| crystal | space group | case | theory | remark | specific surface energy [J m-2] |
|---|---|---|---|---|---|
| W2Ta (001) surface | No. 69 | 20.3 Å film | r2SCAN | doubtful: it includes the strain energy of another functional's geometry | 3.49 |
| FeSi-type CrSi (001) surface | - | 6.8 Å film | PBEsol | doubtful | 2.45 |
| ordered Hf0.5Ti0.5Si (110) surface | No. 11 | 9.0 Å film | r2SCAN | doubtful: it includes the strain energy of another functional's geometry | 2.19 |
| Ga2AlP2As | I-4m2 | (100) surface, 7.8 Å film | PBEsol | - | 0.84 |